DFT results

Task: estimate the DFT (r2SCAN) result for intermetallic AuPb$_{3}$ (I$\bar{4}$2m).
Answer: N(E$_{F}$) divided by the mean N(E) on the fuller side 0.97 and average electronic DOS on the fuller side of E$_{F}$ 0.46 per eV per atom